{"compound": "monoclinic SbTe5", "space_group": "P2/m, #10", "system": "+3% (001) biaxial strain", "method": "GGA-PBEsol", "remark": "without LO-TO splitting", "top zone-centre optical mode [cm^-1]": 144}
{"compound": "cubic MgTiCu4", "space_group": "F-43m, #216", "method": "optPBE-vdW", "remark": "without LO-TO splitting", "top zone-centre optical mode [cm^-1]": 324}
{"compound": "cubic MgRuIrGa", "space_group": "F-43m, #216", "method": "GGA-PBEsol", "remark": "without LO-TO splitting", "top zone-centre optical mode [cm^-1]": 345}
{"compound": "hexagonal NiO2 (nickel(IV) oxide)", "space_group": "P6_3mc, #186", "system": "-1.5% (0001) biaxial strain", "method": "r²SCAN+D3(BJ)", "remark": "without LO-TO splitting", "top zone-centre optical mode [cm^-1]": 711}
{"compound": "tetragonal CsRbH2I4", "space_group": "I422, #97", "method": "WC", "remark": "without LO-TO splitting", "top zone-centre optical mode [cm^-1]": 1012}
{"compound": "monoclinic Y2H2SeS3", "space_group": "Pm, #6", "system": "uniaxially strained by +1.5% along [010], zero transverse strain", "method": "r²SCAN+D3(BJ)", "remark": "without LO-TO splitting", "top zone-centre optical mode [cm^-1]": 2647}
{"compound": "orthorhombic Na4Be4AsP3", "space_group": "Imm2, #44", "method": "r2SCAN meta-GGA", "remark": "without LO-TO splitting", "top zone-centre optical mode [cm^-1]": 666}
{"compound": "orthorhombic Y3Au3Ag3Al2Ga", "space_group": "Imm2, #44", "system": "uniaxial [001] strain of +3.6%", "method": "GGA-PBEsol", "remark": "without LO-TO splitting", "top zone-centre optical mode [cm^-1]": 217}
{"compound": "orthorhombic Mg2PbGeN4", "space_group": "Pmn2_1, #31", "method": "GGA-PBEsol", "remark": "without LO-TO splitting", "top zone-centre optical mode [cm^-1]": 695}
{"compound": "tetragonal CdHg2SnTe4", "space_group": "I-4, #82", "method": "r2SCAN meta-GGA", "remark": "without LO-TO splitting", "top zone-centre optical mode [cm^-1]": 132}
{"compound": "Mg2YZn3", "space_group": "P4/mmm", "method": "HSE06 hybrid DFT", "remark": "without LO-TO splitting", "top zone-centre optical mode [cm^-1]": 251}
{"compound": "Si2CN4", "space_group": "Aea2", "system": "-2.4% uniaxial strain along [100]", "method": "r2SCAN meta-GGA", "remark": "without LO-TO splitting", "top zone-centre optical mode [cm^-1]": 2334}
{"compound": "Al7As2Sb5", "space_group": "R3m", "system": "+2% uniaxial strain along [11-20]", "method": "GGA-PBEsol", "remark": "without LO-TO splitting", "top zone-centre optical mode [cm^-1]": 357}
{"compound": "trigonal GeInSbSe", "space_group": "P3m1, #156", "method": "DFT-LDA", "remark": "doubtful: it relaxed to a cell whose proportions differ from the given one's by over 8%; without LO-TO splitting", "top zone-centre optical mode [cm^-1]": 252}
{"compound": "rhombohedral IrPdO2", "space_group": "R-3m, #166", "method": "PET-OMAD-S (machine-learned potential)", "remark": "without LO-TO splitting", "top zone-centre optical mode [cm^-1]": 660}
{"compound": "Cu5Pb", "space_group": "R32", "method": "r2SCAN meta-GGA", "remark": "without LO-TO splitting", "top zone-centre optical mode [cm^-1]": 208}
{"compound": "orthorhombic Sr2CdSb2", "space_group": "Cmc2_1, #36", "method": "GGA-PBEsol", "remark": "without LO-TO splitting", "top zone-centre optical mode [cm^-1]": 154}
{"compound": "tetragonal Nb10ReNi", "space_group": "I4/mmm, #139", "method": "GGA-PBEsol", "remark": "without LO-TO splitting", "top zone-centre optical mode [cm^-1]": 245}
{"compound": "rhombohedral In3GaSe3S", "space_group": "R3m, #160", "method": "rVV10", "remark": "without LO-TO splitting", "top zone-centre optical mode [cm^-1]": 255}
{"compound": "tetragonal Co4Pt5", "space_group": "I4/mmm, #139", "method": "MACE-MPA-0 (machine-learned potential)", "remark": "without LO-TO splitting", "top zone-centre optical mode [cm^-1]": 190}
{"compound": "rhombohedral Rb3Al2GaBi3H3", "space_group": "R3, #146", "system": "uniaxially strained by +3% along [1-100], zero transverse strain", "method": "SevenNet-0+D3(BJ) (machine-learned potential)", "remark": "without LO-TO splitting", "top zone-centre optical mode [cm^-1]": 1560}
{"compound": "tetragonal K4TlF5", "space_group": "I4, #79", "system": "fixed Rb4TlF5 cell", "method": "GGA-PBEsol", "remark": "without LO-TO splitting", "top zone-centre optical mode [cm^-1]": 191}
{"compound": "hexagonal NbIrCo", "space_group": "P6_3/mmc, #194", "method": "HSE06 hybrid DFT", "remark": "without LO-TO splitting", "top zone-centre optical mode [cm^-1]": 244}
{"compound": "rhombohedral La2Se3 (dilanthanum triselenide)", "space_group": "R-3c, #167", "method": "SOGGA", "remark": "without LO-TO splitting", "top zone-centre optical mode [cm^-1]": 177}